Calculations on LaAuAs [P63/mmc] with PBEsol yield a cell volume per atom of 23.1 Å³ per atom.